Simulation summary

Formula	Space group	Functional	Remark	Debye temperature ΘD from the average sound velocity [K]
rhombohedral Co9 Nb1 Ta1 W1	R3m	PET-OMat-S (machine-learned potential)	-	467.1
KRbMn2F6	Fm-3m	DFT-PBE	not the ground state; doubtful	360.8
monoclinic Al1 Au1 C2 N4	C2/m	DFT-PBE	-	413.8
tetragonal ordered InAs0.5P0.5	P-4m2	GFN1-xTB (tight binding)	-	211.5
TiWN	P3m1	DFT-PBEsol	-	515.2
cubic ordered SrTe0.75Se0.25	Pm-3m	PET-OMAD-S (machine-learned potential)	-	217.5
orthorhombic As1 Ga1 In2 Sb2	Imm2	DFT-PBE	doubtful	218.1
trigonal Fe1 Mn1 Ni1	P3m1	DFT-PBEsol	-	609.9